RPBE on r2SCAN geometries run on HfN (Fm-3m), O on N's site at the coherent twin boundary through the cations on (111) (remark: not checked against measurements; the reference site may not be converged) finished: segregation energy at the site closest to the fault plane (negative = bound) = -0.067 eV
GGA-PBEsol run on hydroxylated α-Al2O3(0001) surface with 15.3 bridging OH groups per nm², band of the rock of CH3 bonded to Si (the 2nd highest in wavenumber of 3 such; 2 modes per cell) at the reacting site before the step O-SiMe3* + TiCl4 → O-TiCl3* + SiMe3Cl (earlier: SiMe3(NMe2) binds at O-H and loses NMe2 as HNMe2), cell area 1.4 nm² (remark: not checked against measurements) finished: IR intensity per cell from the dynamic dipole normal to the surface = 4.5 km/mol
r2SCAN ΔSCF on r2SCAN+rVV10 geometries run on 4H-SiC(0001), with one H on each top Si atom, F atom (in ClF, which has no bond to the surface; bonded to Cl) of reacted ClF3 (split into ClF (with no bond to the surface) and 2 × F (on Si)), coverage 1.02 per nm² (remark: not checked against measurements; other products may be lower; less sure, as electrons probably drifted into a level that the hole pulls down; a charge-transfer final state, so the main line may lie higher) finished: core-level F 1s binding-energy shift relative to F bonded to Cl in gaseous ClF3, a mean over 3 such atoms = -4.13 eV, screening-induced part of the F 1s core-level shift relative to the average of 3 F atoms bonded to Cl in free ClF3 molecules = -2.49 eV
optB88-vdW//rev-vdW-DF2 run on reaction Ti(N(CH3)2)3(Cp)* → Ti(N(CH3)2)2(Cp)* + N(CH3)2* on Si/Ti-terminated C54-TiSi2(131) (axes a < b < c) (remark: this method puts whole depositions too far uphill; an adsorbate's ring lies on the surface, and has nearly left its metal) finished: surface reaction energy ΔE, each adsorbate in its own cell = -2.16 eV